Q: What does HSE06 give for Si on N's site next to a vacancy of N in beta-Si3N4 (P63/m) (charge -1, spin 1/2, on the N site with 3 Si at a mean 1.74 Å and the N site with 3 Si at a mean 1.74 Å, about C1 symmetry, nucleus: N with 3 Si at 1.71 to 1.77 Å, 4.65 Å from the atom with the most spin) (remark: this charge is never the stable one)?
A: The net p spin on the atom (in its PAW sphere) is 0.024 electrons.

Task: estimate the HSE06 result for N on O's site next to interstitial H in alpha-Al2O3 (R-3c) (charge +1, spin 1/2, about C1 symmetry, nucleus: O with 4 Al at 1.86 to 2.00 Å, 2.68 Å from the atom with the most spin).
Answer: net p spin on the atom (in its PAW sphere) 0.032 electrons